Calculated properties

With PBE, we obtain for SrCa$_2$CO (space group No. 156) (remark: doubtful: it includes the strain energy of another functional's geometry) a ΔH$_f$ of -0.77 eV atom⁻¹.

Calculations on Zn$_2$PCl (space group No. 187) with r2SCAN yield a DOS near E$_F$ (about ±0.2 eV) of 0.121 states/eV per atom.